{"formula": "tetragonal Ru2YP2 (100) surface", "sg": "I4/mmm", "case": "d_slab = 4.0 Å", "xc": "AM05", "remark": "doubtful: it includes the strain energy of another functional's geometry", "surface formation energy [J m-2]": 2.3}
{"formula": "tetragonal AgCo (110) surface", "sg": "P4/nmm", "case": "d_slab = 5.8 Å", "xc": "PET-OMat-S (machine-learned potential)", "surface formation energy [J m-2]": 1.3}
{"formula": "monoclinic GaYO3 (001) surface", "sg": "C2/m", "case": "d_slab = 6.0 Å", "xc": "PBE", "remark": "doubtful: it includes the strain energy of another functional's geometry", "surface formation energy [J m-2]": 1.2}
{"formula": "hexagonal RuAg (11-20) surface", "sg": "P-6m2", "case": "d_slab = 8.1 Å", "xc": "PBE", "surface formation energy [J m-2]": 1.1}
{"formula": "cubic HgBa (110) surface", "sg": "Pm-3m", "case": "d_slab = 11.6 Å", "xc": "PBEsol", "surface formation energy [J m-2]": 0.5}
{"formula": "fcc ruthenium (110) surface", "case": "d_slab = 9.4 Å", "xc": "SevenNet-0 (machine-learned potential)", "surface formation energy [J m-2]": 3.3}
{"formula": "CsICl2", "sg": "R-3m", "case": "(11-20) surface, 12.0 Å film", "xc": "PBE+D3(BJ)", "remark": "doubtful: it includes the strain energy of another functional's geometry", "surface formation energy [J m-2]": 0.2}
{"formula": "tetragonal Pd2Hf (110) surface", "sg": "I4/mmm", "case": "d_slab = 9.7 Å", "xc": "PBE", "surface formation energy [J m-2]": 1.5}
{"formula": "trigonal NiFeTe2 (11-20) surface", "sg": "P-3m1", "case": "d_slab = 5.8 Å", "xc": "MACE-MPA-0 (machine-learned potential)", "surface formation energy [J m-2]": 0.5}
{"formula": "CSi3", "sg": "P3m1", "case": "(11-20) surface, 3.4 Å film", "xc": "MACE-MPA-0 (machine-learned potential)", "surface formation energy [J m-2]": 0.8}
{"formula": "trigonal VTaC (11-20) surface", "sg": "P3m1", "case": "d_slab = 4.5 Å", "xc": "PBEsol", "remark": "doubtful: it includes the strain energy of another functional's geometry", "surface formation energy [J m-2]": 3.6}
{"formula": "rhombohedral FeNi (11-20) surface", "sg": "R-3m", "case": "d_slab = 5.0 Å", "xc": "EAM (force field)", "surface formation energy [J m-2]": 1.9}
{"formula": "trigonal Bi2Mg2Sr (11-20) surface", "sg": "P-3m1", "case": "d_slab = 7.3 Å", "xc": "PET-OMAD-S (machine-learned potential)", "surface formation energy [J m-2]": 0.6}
{"formula": "face-centered cubic silver (001) surface", "case": "d_slab = 10.3 Å", "xc": "revPBE", "surface formation energy [J m-2]": 0.7, "expt.": "Ag (Fm-3m): mean surface energy = 1.13 J/m² (solid-vapor)"}
{"formula": "hexagonal RuMo (11-20) surface", "sg": "P-6m2", "case": "d_slab = 6.8 Å", "xc": "revPBE", "remark": "doubtful: it includes the strain energy of another functional's geometry", "surface formation energy [J m-2]": 2.5}
{"formula": "sphalerite zinc telluride (110) surface", "case": "d_slab = 4.4 Å", "xc": "PBE+D3(BJ)", "remark": "doubtful: it includes the strain energy of another functional's geometry", "surface formation energy [J m-2]": 0.4, "expt.": "surface energy = 0.56 J/m² ((110) face, fracture energy, fracture experiments)"}
{"formula": "α-quartz silica (0001) surface", "case": "d_slab = 7.4 Å", "xc": "LDA", "remark": "doubtful: it includes the strain energy of another functional's geometry", "surface formation energy [J m-2]": 2.5, "expt.": "SiO2 (quartz, P3121): mean surface energy = 0.78 J/m² (powder)"}
{"formula": "rock-salt silver chloride (001) surface", "case": "d_slab = 21.8 Å", "xc": "r²SCAN", "remark": "doubtful: it includes the strain energy of another functional's geometry", "surface formation energy [J m-2]": 0.2}
{"formula": "orthorhombic CrGeTe2 (001) surface", "sg": "Pnnm", "case": "d_slab = 8.2 Å", "xc": "PBE", "surface formation energy [J m-2]": 0.3}
{"formula": "A-type scandium oxide (11-20) surface", "case": "d_slab = 10.1 Å", "xc": "PBE", "remark": "doubtful: it includes the strain energy of another functional's geometry", "surface formation energy [J m-2]": 1.5}
{"formula": "hexagonal MoNi6Si6 (10-11) surface", "sg": "P6/mmm", "case": "d_slab = 7.4 Å", "xc": "MACE-MPA-0 (machine-learned potential)", "surface formation energy [J m-2]": 1.8}
{"formula": "orthorhombic NiIrGe2 (100) surface", "sg": "Pmn2_1", "case": "d_slab = 5.4 Å", "xc": "PW91", "remark": "doubtful: it includes the strain energy of another functional's geometry", "surface formation energy [J m-2]": 1.7}
{"formula": "Sc2Ni2Sn", "sg": "P4/mbm", "case": "(100) surface, 10.5 Å film", "xc": "PBEsol", "surface formation energy [J m-2]": 1.6}
{"formula": "monoclinic Zn2CdO3 (100) surface", "sg": "C2", "case": "d_slab = 10.2 Å", "xc": "MACE-MPA-0 (machine-learned potential)", "surface formation energy [J m-2]": 0.8}
{"formula": "CaMn2Ge2", "sg": "I4/mmm", "case": "(100) surface, 7.9 Å film", "xc": "LDA", "remark": "doubtful: it includes the strain energy of another functional's geometry", "surface formation energy [J m-2]": 1.7}
{"formula": "TiNbO4", "sg": "Cmmm", "case": "(100) surface, 13.2 Å film", "xc": "PBEsol", "surface formation energy [J m-2]": 0.7}
{"formula": "rhombohedral CdLi4P2 (11-20) surface", "sg": "R-3m", "case": "d_slab = 4.4 Å", "xc": "PBE+D3(BJ)", "remark": "doubtful: it includes the strain energy of another functional's geometry", "surface formation energy [J m-2]": 0.7}
{"formula": "Cu3Au-type MnNi3 (111) surface", "case": "d_slab = 4.0 Å", "xc": "PBE", "remark": "doubtful: it includes the strain energy of another functional's geometry", "surface formation energy [J m-2]": 1.9}
{"formula": "rhombohedral Zn4CdS5 (11-20) surface", "sg": "R3m", "case": "d_slab = 3.8 Å", "xc": "PBE", "remark": "doubtful: it includes the strain energy of another functional's geometry", "surface formation energy [J m-2]": 0.4}
{"formula": "cubic Ba2Si (dibarium silicide)", "sg": "Fm-3m", "case": "(111) slab, d_slab = 4.6 Å", "xc": "PET-OMat-S (machine-learned potential)", "surface formation energy [J m-2]": 0.3}
{"formula": "hexagonal Pt2Si3 (0001) surface", "sg": "P6_3/mmc", "case": "d_slab = 6.1 Å", "xc": "PET-MAD-S 1.6 (machine-learned potential)", "surface formation energy [J m-2]": 1.2}
{"formula": "hexagonal Al5W (10-10) surface", "sg": "P6_322", "case": "d_slab = 8.4 Å", "xc": "PBE", "remark": "doubtful: it includes the strain energy of another functional's geometry", "surface formation energy [J m-2]": 2.0}